DFT results

crystal	space group	system	method	result
scheelite-type LuVO4	I41/a	(101) surface, 13.5 Å film	TM	IP 6.09 eV
C₅HfTi₄	I4/m, #87	neutral vacant Hf site, calculated in a cell of 40 atoms	TPSS	average DOS within approximately ±0.4 eV of the Fermi level 0.230 states/eV per atom